Calculated properties

Q: What does r²SCAN+rVV10 give for the reaction N-H* + Hf(NEtMe)4 → N-Hf(NEtMe)3* + HNEtMe (first ligand exchange) on mixed NH2- and H-terminated Si(100)-(2×1), one of each on every dimer, NH2 all on one side of the dimer row (in-plane supercell area 1.18 nm²) (remark: not checked against measurements)?
A: The adsorption energy before reaction (negative if bound) is -0.94 eV, the reaction energy (from the separated reactants to the separated products) is -0.66 eV, the reaction energy (from the separated reactants to the separated products, at the best site found) is -0.87 eV, the reaction energy (from the separated reactants to the adsorbed products, before desorption) is -1.10 eV and the desorption energy of the gaseous product is 0.44 eV.

Q: What does RPBE//r²SCAN+rVV10 give for the reaction O-Hf(NEtMe)(OH)2* + H2O → O-Hf(OH)3* + HNEtMe (co-reactant's ligand exchange; following O-H* + Hf(NEtMe)4 → O-Hf(NEtMe)3* + HNEtMe and then O-Hf(NEtMe)3* + H2O → O-Hf(NEtMe)2(OH)* + HNEtMe and then O-Hf(NEtMe)2(OH)* + H2O → O-Hf(NEtMe)(OH)2* + HNEtMe; the grafted Hf is bonded to one O and one OH of the surface) on α-cristobalite SiO2(101) with 4.9 Q3 silanols (single Si-OH) per nm² (in-plane supercell area 1.63 nm²) (remark: not checked against measurements)?
A: The adsorption energy before reaction (negative if bound) is -0.09 eV, the reaction energy (from the separated reactants to the separated products) is -0.74 eV, the reaction energy (from the separated reactants to the adsorbed products, before desorption) is -0.77 eV and the desorption energy of the gaseous product is 0.03 eV.